A Ga atom (bonded to 6 O at 1.90 to 2.15 Å) in amorphous InGaZnO4 (defect-free, quenched sample 4) was studied in r2SCAN with semicore states (remark: such values missed their lab check; a learned potential made the glass), where its ⁷¹Ga quadrupole coupling constant (C_Q) equals -7.0 MHz. A Ga atom (bonded to 5 O; to 6 O without the defect; 2.22 Å from the defect) at an O vacancy holding one H (charge +1; as H on metal; the missing O was bonded to 4 Ga; nearest metals Ga at 1.8 Å, Ga at 2.1 Å, Ga at 2.2 Å, Ga at 2.3 Å and Ga at 3.4 Å) in amorphous Ga₂O₃ was studied in r2SCAN (remark: not checked against measurements; a learned potential made the glass; without the cell's charged background, about 0.2 eV higher per unit of positive charge; with the core hole its sign may differ), where its initial-state Ga 1s core-level shift (CLS) from the mean Ga binding energy in the defect-free film equals -0.01 eV and its defect-induced initial-state shift in the Ga 1s binding energy of the same atom equals 0.50 eV. Within PBEsol, diffusion of S along the Σ11 (113)[11̄0] symmetric tilt GB in fcc Cu (remark: the same calculation in r2SCAN missed its lab check) is found to have an E_seg relative to the most stable bulk Cu site (negative = bound) of -0.34 eV. Within r2SCAN, Cl at an interstitial site (Clᵢ) in cubic OsAl (space group Pm3̄m) (energetically preferred site, Cl with 2 Al and 4 Os neighbors) is found to have a shortest Cl-Al interatomic distance of 2.11 Å, a shortest Cl-Os interatomic distance of 2.27 Å and a distance from Cl to the nearest ideal Al lattice site of 1.50 Å. CO adsorbed on fluorinated anatase TiO2(101), with 5.2 terminal F and 5.2 bridging F per nm² (coverage 0.86 per nm², intact) was studied in r2SCAN+rVV10, where its deformation energy of the substrate equals 0.01 eV, its adsorbate strain energy (distortion/interaction analysis) equals 0.00 eV, its interaction energy between the deformed adsorbate and the deformed surface equals -0.16 eV, its nonlocal correlation contribution to the adsorption energy (dispersion) equals -0.09 eV, its ΔZPE of adsorption equals 0.02 eV and its highest harmonic wavenumber of the adsorbate equals 2201 cm^-1. Within transition-state theory on optB88-vdW//r2SCAN+rVV10 (no better than guessing on published processes), the initial uptake of HfCl4 after the inhibitor (dimethylamino)trimethylsilane (100 Pa; a layer with a one-molecule gap in each cell wherever it stays) on uncovered TiC(100) compared with amorphous SiO₂ having an OH density of 4.1 nm⁻² (precursor partial pressure 10 Pa) (remark: r2SCAN+rVV10 missed its lab check on sticking probabilities; first steps on ideal surfaces, not a film's selectivity; one patch of a glass that a learned potential made; the slab has a lower form; this approach missed its lab check on selectivity; uptake on SiO2 may be too high; uptake on TiC(100) may be too high) is found to have a log₁₀(r(TiC(100))/r(SiO₂)), T = 150 °C of 0.4 and a log₁₀(r(TiC(100))/r(SiO₂)), T = 250 °C of 1. Within r2SCAN, an O atom (bonded to 3 Ga; 3.64 Å from the defect) at interstitial H (charge +1; as a hydroxyl; nearest metals Ga at 2.4 Å, In at 2.4 Å, Zn at 2.5 Å, Ga at 2.6 Å and Ga at 2.9 Å) in amorphous In-Ga-Zn-O (In:Ga:Zn = 2:3:1) (remark: not checked against measurements; a learned potential made the glass; without the cell's charged background, about 0.2 eV higher per unit of positive charge; with the core hole its sign may differ) is found to have an initial-state O 1s core-level shift (CLS) from the mean O binding energy in the defect-free film of 0.00 eV and a defect-induced initial-state shift in the O 1s binding energy of the same atom of 0.03 eV. CHCHCHCC adsorbed on Ru(10-11) was studied in rev-vdW-DF2, where its minimum bond length from adsorbed-species carbon to surface ruthenium equals 2.03 Å, its largest C-C bond length inside the adsorbate equals 1.46 Å and its internal C-H bond length of the adsorbate equals 1.10 Å. Sr_i in amorphous SiO₂ (averaged over cells with only the lowest-energy site of each counted) was studied in HSE06 on r2SCAN geometries (remark: not checked against measurements; a learned potential made the glass), where its (2+/0) CTL above the VBM equals 4.97 eV. Be on Hf's site in monoclinic HfO2 (space group P21/c) was studied in HSE06 (remark: the host's gap may be too narrow), where its (2+/1+) CTL above the VBM equals 1.08 eV and its (2+/1+) CTL below the CBM equals 4.61 eV. the gas-phase reaction e + RhBr(CO) → CO⁺ + RhBr + 2e was studied in B2GP-PLYP-D3(BJ)//ωB97X-D3(BJ) (remark: not checked against measurements), where its 0 K thermochemical limit for the reaction equals 15.96 eV. Zr(NEtMe)4 adsorbed on bare Mo(110) (molecular adsorption, coverage 0.65 nm⁻²) was studied in vdW-DF2 (remark: the same calculation in r2SCAN+rVV10 missed its lab check), where its adsorption energy, defined as E(adsorbate/surface) − E(surface) − E(free adsorbate) equals -1.76 eV. Within r2SCAN-D4//ωB97X-D3(BJ), the gas-phase dissociative ionization e⁻ + AsOCl3 → AsCl3⁺ + O + 2 e⁻ (remark: not checked against measurements) is found to have a 0 K thermochemical limit for the reaction of 13.28 eV. Within rev-vdW-DF2, the reaction SiF3CH3* → CH3* + SiF3* on Si-terminated MnP-type RhSi(011) (axes b < a < c) is found to have a transition-state C–Si bond length for the bond being broken of 2.08 Å, a ν_imag of the transition state (magnitude, slab frozen) of 176 cm^-1, a Q_ads^TS (Bader, net) of -0.28 e and a ZPE correction to the forward barrier of -0.04 eV. Within DD-r2SCAN, a Si dopant on a N site (SiN) in wurtzite AlN (space group P6₃mc) (total spin moment of 1 μB in the +4 charge state and 2 μB in the +3 charge state) (remark: it has rearranged away from the named sites; one charge is never the lowest (negative U); an unsure charge correction; one vibration describes it poorly; from an extrapolated curve; such barriers missed their lab check, and real ones can be far lower) is found to have a classical barrier for hole capture at charge state +3 (configuration-coordinate diagram) of 0.02 eV. Within LAK on r2SCAN geometries, a Zn atom (bonded to 4 O and 1 H; to 4 O without the defect; 1.91 Å from the defect) at an O vacancy holding two H (charge 0; as two H on metals; the missing O was bonded to 2 In and 1 Zn; nearest metals Zn at 1.9 Å, In at 2.0 Å, In at 2.1 Å, In at 3.1 Å and In at 3.4 Å) in amorphous In-Zn oxide (In:Zn = 1:1) (remark: such values missed their lab check; a learned potential made the glass; includes a lasting rearrangement of the glass) is found to have a C_Q(⁶⁷Zn) of -14.3 MHz. Al,Sc-codoped polar orthorhombic (Pca2_1) ZrO₂ with Al on 3.12% and Sc on 3.12% of the cation sites and compensating vacancies on 1.56% of the O sites (zero pressure, single Zr₃₀AlScO₆₃ SQS realization, uniform (no nucleation or domain walls) switching through the tetragonal phase) was studied in r2SCAN (remark: the same calculation in r2SCAN+rVV10 missed its lab check; real films switch at far lower fields), where its intrinsic switching field from the maximum slope of the energy path, forward equals 6.7 MV/cm and its ideal coercive field from the steepest point of the switching energy profile, backward equals 3.8 MV/cm. Within LAK, Mo on Si's site in a stack of amorphous SiO2 between Mo(110) electrodes with 1.8 more O per nm² (in a-SiO₂, 9.1 Å from the outermost atomic plane of the electrode at interface 1, coordinated by 4 O, 8.9×10¹³ cm⁻²) (remark: one site in one model) is found to have a charge state q(EF = EF,electrode) of 0.00 e, a Bader electrons gained by the electrode from the defect of -0.06 and a net atomic charge of Mo from Bader analysis of 2.33 e. One NH3 molecule in amorphous SiO₂ structure of typical density obtained via bond-switching moves (in a ring of 8 Si and 8 O atoms at the bottleneck of a single cell, with a closest contact of 2.04 Å (N–Si), centered 1.9 Å from the nearest atom in the unperturbed amorphous structure) was studied in PBE0-D3(BJ) on r2SCAN+rVV10 geometries (remark: not checked against measurements; the glass is a bond-switching model), where its permeation barrier (highest point on the lowest-barrier path through the glass, relative to the free gas) equals 0.48 eV and its Ea for diffusion (highest transition state on the easiest route through the glass vs. the most stable site) equals 1.45 eV. Within harmonic transition-state theory on rev-vdW-DF2, scission of surface-bound Zn(C₂H₅)₂ into surface-bound Zn(C₂H₅) and C₂H₅ on Rh(111) predosed with Cl to 6.0 atoms/nm² (slab area 1.01 × 10⁻¹⁴ cm² per cell) (remark: this method missed its lab check on clean surfaces' barriers; any barrier to entering the layer is left out; may be too fast, as any rise to the separated fragments isn't counted) is found to have a base-10 logarithm of the reaction probability per incident gas molecule at 300 °C, if not blocked by the layer of 0.0. Within rev-vdW-DF2//r2SCAN+rVV10, the etch step (*Ge)GeF3 + HF(g) + H2O(g) → *GeH + GeF4(g) + H2O(g) (HF breaking the last Ge-Ge back bond, with H2O as the proton's relay; once the site has reacted with 2 HF) on Ge(100)(2×1) with two H atoms per dimer (one on each Ge) (simulation box with 1.28 nm² in-plane area) (remark: not checked against measurements; may include the relief of strain in an etched pit) is found to have a reaction energy from separated reactants to separated products of 0.58 eV, a ΔE (separated reactants → adsorbed products) of 0.20 eV and a ΔE_des for removal of both gas-phase products of 0.37 eV. the splitting of adsorbed SiH₂I₂ into adsorbed SiH₂I and one iodine adatom on the silicon-terminated (210) face of TiSi (axis lengths b < c < a) was studied in optB88-vdW//rev-vdW-DF2 (remark: not checked against measurements), where its surface reaction energy ΔE, each adsorbate in its own cell equals -0.36 eV. The reaction Cl* + H* → HCl(g) (recombinative desorption) at the two atoms of one dimer (Si-Cl and Si-H) on otherwise clean Si(001)-2×1, with one Ga atom just under the site (2.36 nm² cell) was studied in HSE06-D3(BJ)//r2SCAN+rVV10 (remark: not checked against measurements), where its net reaction energy to the desorbed, separated products equals 2.76 eV. gaseous SiF2(SH) (name: difluoro(sulfanyl)silicon) was studied in ωB97X-D3(BJ), where its zero point energy (ZPE) equals 0.422 eV, its lowest harmonic frequency equals 159 cm^-1 and its maximum harmonic vibrational wavenumber equals 2749 cm^-1.